Calculated properties

Crystal  Case  Theory  Remark  Result
Ga1 N1  vacancy–S complex (V<sub>Ga</sub>–S<sub>N</sub>), 0 charge state, S = 1, near-C1 symmetry  PBEsol on HSE06 geometries  -  net spin on all the Ga atoms 0.02 electrons; net spin on all the N atoms 1.93 electrons; net spin on all the S atoms 0.05 electrons
Cl-substituted Si site at the tetragonal MoSi<sub>2</sub>(110)–bcc Ta(110) coincidence-lattice interface  Γ = 1/1.06 atoms/nm², 3:7 interface supercell, twisted by 24.7°, Ta lattice strained 1.4% and -3.1%  PBEsol  the same calculation in r2SCAN missed its lab check; an idealized interface, with no sites tried inside the Ta; the conductor would break within itself first  Rice-Wang change in the work of separation per solute atom (negative if embrittling) (solute on the MoSi2 fracture surface) -2.98 eV
clean (100) surface of MgO  one impact of a neutral 50 eV Ar atom, incident along the normal, on a line that passes 1.09 Å from O at the top and 1.11 Å from Mg at the top, slab at 0 K, at the moment of the greatest force on the projectile  r2SCAN molecular dynamics  the total energy wasn't well conserved; one trajectory, not a mean  kinetic energy of the projectile 22.53 eV
adsorbate-free TiN(100)  reaction CCTBA → CO* + C11H10Co2O5* (dissociative adsorption), 1.16 nm² supercell  r2SCAN+rVV10  -  zero-point correction to the activation barrier (from the adsorbed state) -0.05 eV; zero-point correction to the transition-state energy (relative to the separated reactants) -0.09 eV; zero-point correction to the reaction energy (from the separated reactants to the product) -0.04 eV
P21/c Hf<sub>0.25</sub>Zr<sub>0.75</sub>O<sub>2</sub> with 6.25% of the cations replaced by Ca, charge-balanced by O vacancies at 3.12% site concentration  0 GPa, Zr<sub>23</sub>Hf<sub>7</sub>Ca<sub>2</sub>O<sub>62</sub> quasirandom supercell, single configuration  HSE06  not checked against measurements  mean optical permittivity 4.33
CH<sub>2</sub>CHNCH<sub>2</sub> surface species on a NiAl(100) slab with aluminum termination  -  RPBE//rev-vdW-DF2  the same calculation in rev-vdW-DF2 missed its lab check  adsorption energy (negative if bound) -2.40 eV; formation energy (against CH4(g), NH3(g) and H2(g)) 2.92 eV
the aqueous oxidation of the Si-H bond of SiH-H on an edge of a ten-atom cage cut from silicon and capped with H, as on a (100) face (a cluster model of silicon) by H2O2 with HCl  3 further explicit waters, etchant at 1 mol/L, its parts already together, one-step oxidation  ωB97M-V/C-PCM//B3LYP-D4  this method missed its lab check; probably too high, as this functional overestimates saddles with a long O-O bond  Gibbs energy barrier at 25 °C (largest rise from the reactants or any minimum reached first) 141.9 kJ/mol; log10 of the Eyring rate per bond in s⁻¹ (25 °C, 1 mol/L of preassociated etchant) -12.1
baddeleyite-type HfO<sub>2</sub>  Si–Si complex (Si<sub>Hf</sub>–Si<sub>Hf</sub>), μ<sub>tot</sub>(q = +1) = 1 μB, μ<sub>tot</sub>(q = 0) = 0 μB  DD-r2SCAN + one-dimensional multiphonon theory with HSE06 coupling  the host also self-traps holes; from an extrapolated curve; such values missed their lab check badly, and real capture can be far faster  direct multiphonon capture cross-section at 300 K (hole capture at charge 0) 2.4e-15 cm²